DFT results

We ran PBE0-D4//rev-vdW-DF2 on solid Au(PCl3)Cl (molecular crystal, space group P21/c, 4 formula units per primitive cell) (remark: the same calculation in rev-vdW-DF2 missed its lab check on differences between like compounds; melting and decomposition are ignored) and found that its log10 VP (Pa, 25 °C) is -2.7, its log10 VP (Pa, 75 °C) is -0.3, its log10 VP (Pa, 125 °C) is 1.6, its log10 VP (Pa, 175 °C) is 3.0 and its T_sub(P_vap = 1 Torr) is 416 K.

When solid Mn2(C7H12N3)2(C5H5)2 (C7H12N3 has SMILES C1CN=C2[N-]CCCN2C1) (molecular crystal, space group P-1, 1 formula unit per primitive cell) is calculated with rev-vdW-DF2 (remark: this method missed its lab check on differences between like compounds; melting and decomposition are ignored; this method overstates metal-organics' vapor pressures, on average over tenfold; the crystal's bond lengths may be wrong, to judge by measurements; a very soft mode may overstate the entropy and pressure; this functional's sublimation energies depend on the pseudopotentials), the log10 VP (Pa, 25 °C) is -9.9, the log10 VP (Pa, 200 °C) is 0.3, the log10 VP (Pa, 250 °C) is 2.0, the log10 VP (Pa, 300 °C) is 3.5 and the T_sub(P_vap = 1 Torr) is 526 K.

When solid Ti(C4H12AsClN2)(NMe2)Cl3 (C4H12AsClN2 has SMILES CN(C)[As](Cl)N(C)C) (molecular crystal in the P21/c structure, primitive cell of 4 formula units) is calculated with PBE0-D4//rev-vdW-DF2 (remark: the same calculation in rev-vdW-DF2 missed its lab check on differences between like compounds; melting and decomposition are ignored; this method overstates metal-organics' vapor pressures, on average over tenfold), the log10 VP (Pa, 25 °C) is -3.0, the log10 VP (Pa, 125 °C) is 1.9, the log10 VP (Pa, 175 °C) is 3.5, the log10 VP (Pa, 225 °C) is 4.8 and the T_sub(P_vap = 1 Torr) is 403 K.

We ran PBE0-D4//rev-vdW-DF2 on solid C16H41N3Si3 (SMILES CC(C)N=C(N(C(C)C)[Si](C)(C)C)N([Si](C)(C)C)[Si](C)(C)C) (molecular crystal in the P-1 structure, primitive cell of 2 formula units) (remark: the same calculation in rev-vdW-DF2 missed its lab check on differences between like compounds; melting and decomposition are ignored) and found that its log10 VP (Pa, 25 °C) is 0.1, its log10 VP (Pa, 100 °C) is 3.4, its log10 VP (Pa, 150 °C) is 4.9, its log10 VP (Pa, 200 °C) is 6.1 and its T_sub(P_vap = 1 Torr) is 340 K.

We ran PBE0-D4//rev-vdW-DF2 on solid Al(C5H7O3)3 (C5H7O3 has SMILES COC(=O)C=C(C)[O-]) (molecular crystal in the P-1 structure, primitive cell of 2 formula units) (remark: the same calculation in rev-vdW-DF2 missed its lab check on differences between like compounds; melting and decomposition are ignored; this method overstates metal-organics' vapor pressures, on average over tenfold) and found that its log10 VP (Pa, 25 °C) is -1.5 and its log10 VP (Pa, 75 °C) is 1.6.

We ran r²SCAN-D4//rev-vdW-DF2 on solid In2(C5H10N)2(Me)4 (C5H10N has SMILES [NH-]C1CCCC1) (molecular crystal, space group P21, hypothetical packing copied from the Al analogue) (remark: the same calculation in rev-vdW-DF2 missed its lab check on differences between like compounds; melting and decomposition are ignored; this method overstates metal-organics' vapor pressures, on average over tenfold; the real compound may be bridged, and far less volatile) and found that its log10 VP (Pa, 25 °C) is -0.5, its log10 VP (Pa, 50 °C) is 1.0, its log10 VP (Pa, 100 °C) is 3.4, its log10 VP (Pa, 150 °C) is 5.3 and its T_sub(P_vap = 1 Torr) is 344 K.

When solid Mn2(C4H14NSi2)4 (C4H14NSi2 has SMILES C[SiH](C)[N-][SiH](C)C) (molecular crystal, SG P-1, 1 f.u./primitive cell) is calculated with rev-vdW-DF2 (remark: this method missed its lab check on differences between like compounds; melting and decomposition are ignored; this method overstates metal-organics' vapor pressures, on average over tenfold; the crystal's bond lengths may be wrong, to judge by measurements; a very soft mode may overstate the entropy and pressure; this functional's sublimation energies depend on the pseudopotentials), the log10 VP (Pa, 25 °C) is -8.5, the log10 VP (Pa, 150 °C) is 0.0, the log10 VP (Pa, 200 °C) is 2.2, the log10 VP (Pa, 250 °C) is 3.9 and the T_sub(P_vap = 1 Torr) is 472 K.

We ran r²SCAN+rVV10//rev-vdW-DF2 on solid Dy(hfac)3(C4H6N2)2 (C4H6N2 has SMILES Cn1ccnc1) (molecular solid, space group C2/c, 2 f.u. per primitive cell, ordered approximation to the disordered crystal) (remark: the same calculation in rev-vdW-DF2 missed its lab check on differences between like compounds; melting and decomposition are ignored; the volume may be wrong, to judge by measurements; a very soft mode may overstate the entropy and pressure) and found that its log10 VP (Pa, 25 °C) is -9.9, its log10 VP (Pa, 75 °C) is -5.2, its log10 VP (Pa, 125 °C) is -1.7, its log10 VP (Pa, 175 °C) is 1.0 and its T_sub(P_vap = 1 Torr) is 474 K.

When solid Al2(C8H15N2)2(Et)4 (C8H15N2 has SMILES CCC(C)N=C1CCC[N-]1) (molecular crystal, space group P21/c, 2 formula units per primitive cell) is calculated with rev-vdW-DF2 (remark: this method missed its lab check on differences between like compounds; melting and decomposition are ignored; this method overstates metal-organics' vapor pressures, on average over tenfold; this functional's sublimation energies depend on the pseudopotentials), the log10 VP (Pa, 25 °C) is -4.9, the log10 VP (Pa, 100 °C) is -0.1, the log10 VP (Pa, 150 °C) is 2.1, the log10 VP (Pa, 200 °C) is 3.8 and the T_sub(P_vap = 1 Torr) is 424 K.

When solid Pd(C8H5F3NO)2 (C8H5F3NO has SMILES [O-]C(=Cc1ccccn1)C(F)(F)F) (molecular crystal in the P-1 structure, primitive cell of 2 formula units) is calculated with PBE0-D4//rev-vdW-DF2 (remark: the same calculation in rev-vdW-DF2 missed its lab check on differences between like compounds; melting and decomposition are ignored; this method overstates metal-organics' vapor pressures, on average over tenfold; a very soft mode may overstate the entropy and pressure), the log10 VP (Pa, 25 °C) is -6.0, the log10 VP (Pa, 150 °C) is 1.2, the log10 VP (Pa, 200 °C) is 2.9, the log10 VP (Pa, 250 °C) is 4.3 and the T_sub(P_vap = 1 Torr) is 449 K.

When solid Li2(diglyme)(hfac)2(H2O) (molecular solid, space group P-1, 2 f.u. per primitive cell, ordered approximation to the disordered crystal) is calculated with r²SCAN+rVV10//rev-vdW-DF2 (remark: the same calculation in rev-vdW-DF2 missed its lab check on differences between like compounds; melting and decomposition are ignored; a very soft mode may overstate the entropy and pressure), the log10 VP (Pa, 25 °C) is -12.6, the log10 VP (Pa, 150 °C) is -2.7, the log10 VP (Pa, 200 °C) is -0.2, the log10 VP (Pa, 250 °C) is 1.8 and the T_sub(P_vap = 1 Torr) is 534 K.